Computed values

Crystal; Space group; Functional; Remark; B0 [GPa]; measured
Y2ScAg intermetallic; P4/mmm; PBEsol; -; 57; -
rock-salt GaAs; -; PBEsol; -; 83; GaAs (F-43m): bulk modulus = 75.3 GPa (293 K)
CoPtIr2Ge2Si6; Pm; PET-OMat-S (machine-learned potential); -; 150; -
AgTaSe2S; Cmc2_1; PET-OMAD-S (machine-learned potential); -; 81; -
iron tantalum oxide FeTa2O6; C2/m; PBEsol; -; 121; -
ordered BaLaSb0.5As0.5; Cmcm; r2SCAN; -; 36; -
Ta3W2Mo intermetallic; Cmmm; HSE06; -; 259; -
ordered Cs0.5KNa0.5AuAs; Pm; SevenNet-l3i5 (machine-learned potential); doubtful: it relaxed to a cell whose proportions differ from the given one's by over 8%; 18; -
TaSn2S4Se2; C2/m; rVV10; -; 36; -
rubidium gallium phosphide RbGaP; C2/m; PBEsol; -; 29; -
Sr3Ga3Si2SbO14; P321; SevenNet-l3i5 (machine-learned potential); -; 98; -
strontium rhodium antimonide Sr2Rh3Sb4; Fmmm; PBEsol; -; 60; -
Ta2NbW2Mo2 intermetallic; Amm2; PBEsol; -; 255; -
In2Ga3P3S3; Pmm2; r2SCAN; -; 52; -
ordered Cd0.5Hg0.5Se0.25Te0.75; P-4m2; MACE-MPA-0 (machine-learned potential); -; 35; -
WPd12Sn3; P4/mmm; PET-OMat-S (machine-learned potential); -; 156; -
SrCa2PSb; P4mm; HSE06; -; 29; -
Sc6TeSe; Amm2; HSE06; -; 72; -
Ag4Sn intermetallic; I4/m; PET-OMat-S (machine-learned potential); -; 78; -
Sc6Ru5 intermetallic; Immm; MACE-MPA-0 (machine-learned potential); -; 116; -
CdIn4As4Se; R3m; PET-OMAD-S (machine-learned potential); -; 53; -
RuIrCu3Al5 intermetallic; Cm; MACE-MPA-0 (machine-learned potential); -; 121; -
magnesium gold oxide MgAuO2; Cmmm; r2SCAN; -; 152; -
Zn2CuAg intermetallic; Imma; HSE06; -; 96; -